DFT results

Ag$_{2}$Al$_{2}$La (100) in I4/mmm, thickness t = 9.0 Å by WC (remark: doubtful: it includes the strain energy of another functional's geometry) -> γ$_{surf}$ 1.24 J m-2
Ba$_{2}$GaPt (11$\bar{2}$0) in R3m, thickness t = 6.7 Å by DFT-HSE06 (remark: doubtful: it includes the strain energy of another functional's geometry) -> γ$_{surf}$ 0.50 J m-2